First-principles data

Ag₃Ga₂ in P-3m1, trigonal by DFT (LDA) => lowest Γ-point phonon frequency excluding acoustic modes (imaginary reported as negative) 64.12 cm^-1